{"compound": "methylated amorphous SiO2 with 2.8 Si-CH3/nm² and 1.4 OH/nm² (model of SiOCH)", "system": "tricarbonyl(1,3-cyclohexadiene)ruthenium adsorbed, supercell area 1.45 nm², p_gas = 10 Pa", "method": "transition-state theory on ωB97M-V//r2SCAN+rVV10", "remark": "not checked against measurements; one patch of a glass that a learned potential made; the slab may have a lower form", "log10 θ_mol,eq (fractional, non-reactive) at 250 °C": -8.5}